{"compound": "Ag3TeSe3Cl", "space_group": "R3m, rhombohedral", "method": "r2SCAN meta-GGA", "electronic contribution to the dielectric constant from r2SCAN": 7.04}
{"compound": "YSeBr", "space_group": "Pmmn, orthorhombic", "method": "r2SCAN meta-GGA", "electronic contribution to the dielectric constant from r2SCAN": 4.74}
{"compound": "WTeO6", "space_group": "P312, trigonal", "method": "r2SCAN meta-GGA", "electronic contribution to the dielectric constant from r2SCAN": 5.57}
{"compound": "LaTiTaO6", "space_group": "P312, trigonal", "method": "r2SCAN meta-GGA", "electronic contribution to the dielectric constant from r2SCAN": 4.54}
{"compound": "antifluorite Na2Te", "method": "r2SCAN meta-GGA", "electronic contribution to the dielectric constant from r2SCAN": 3.89}
{"compound": "Cs2CeCl6", "space_group": "P-3m1, trigonal", "method": "r2SCAN meta-GGA", "electronic contribution to the dielectric constant from r2SCAN": 3.14}
{"compound": "GaAl4Sb5O20", "space_group": "Cmmm", "method": "r2SCAN meta-GGA", "electronic contribution to the dielectric constant from r2SCAN": 3.76}
{"compound": "LiGe2S", "space_group": "P-3m1", "method": "r2SCAN meta-GGA", "electronic contribution to the dielectric constant from r2SCAN": 11.94}
{"compound": "CsLaO2", "space_group": "P63/mmc, hexagonal", "method": "r2SCAN meta-GGA", "electronic contribution to the dielectric constant from r2SCAN": 3.85}
{"compound": "CaMgGe2O6", "space_group": "R3", "method": "r2SCAN meta-GGA", "electronic contribution to the dielectric constant from r2SCAN": 3.51}
{"compound": "Li2BaGeO4", "space_group": "P63cm, hexagonal", "method": "r2SCAN meta-GGA", "electronic contribution to the dielectric constant from r2SCAN": 3.06}
{"compound": "RbAlSiTe4", "space_group": "Ama2, orthorhombic", "method": "r2SCAN meta-GGA", "electronic contribution to the dielectric constant from r2SCAN": 5.42}
{"compound": "Ca2CdP2", "space_group": "Cmc21, orthorhombic", "method": "r2SCAN meta-GGA", "electronic contribution to the dielectric constant from r2SCAN": 8.32}
{"compound": "Li2BaGeS4", "space_group": "I-42m, tetragonal", "method": "r2SCAN meta-GGA", "electronic contribution to the dielectric constant from r2SCAN": 4.53}
{"compound": "ZnTiWO6", "space_group": "R3, rhombohedral", "method": "r2SCAN meta-GGA", "electronic contribution to the dielectric constant from r2SCAN": 5.51}
{"compound": "NaTlCl3", "space_group": "R3", "method": "r2SCAN meta-GGA", "electronic contribution to the dielectric constant from r2SCAN": 3.28}
{"compound": "ordered Mg0.2Cd0.8Se", "space_group": "I-4, tetragonal", "method": "r2SCAN meta-GGA", "electronic contribution to the dielectric constant from r2SCAN": 5.88}
{"compound": "LiLuF4", "space_group": "I41/a, tetragonal", "method": "r2SCAN meta-GGA", "electronic contribution to the dielectric constant from r2SCAN": 2.28}
{"compound": "ordered Mg0.5Cd0.5SnO3", "space_group": "R3, rhombohedral", "method": "r2SCAN meta-GGA", "electronic contribution to the dielectric constant from r2SCAN": 4.10}
{"compound": "NaScZr2N4", "space_group": "R-3m", "method": "r2SCAN meta-GGA", "electronic contribution to the dielectric constant from r2SCAN": 7.63}
{"compound": "Sr2MgWO6", "space_group": "I4/m, tetragonal", "method": "r2SCAN meta-GGA", "electronic contribution to the dielectric constant from r2SCAN": 4.05}
{"compound": "Cs2PtTe2", "space_group": "Immm", "method": "r2SCAN meta-GGA", "electronic contribution to the dielectric constant from r2SCAN": 6.21}
{"compound": "NH4In2I3", "space_group": "P-42m, tetragonal", "method": "r2SCAN meta-GGA", "electronic contribution to the dielectric constant from r2SCAN": 5.76}
{"compound": "TlBa2TaO6", "space_group": "Fm-3m, cubic", "method": "r2SCAN meta-GGA", "electronic contribution to the dielectric constant from r2SCAN": 4.83}